With rev-vdW-DF2, we obtain for the reaction Rh(EtCp)(chd)* + O* → Rh(chd)* + cyclo[C(CH2CH3)(O)CHCHCHCH]* on Rh(111) (chd: 1,3-cyclohexadiene) (remark: this method missed its lab check; the path may rise further; a lower path, on which other bonds change too, may exist; only an estimate, as no saddle converged) an Ea relative to separately adsorbed reactants of 0.78 eV.